Computed values

With PBEsol, we obtain for a neutral Si-site vacancy (site 10 of 13) in rhombohedral GeSi13 (#160) (42-atom cell) (remark: doubtful) a calculated energy gap between occupied and unoccupied states of 0.000 eV.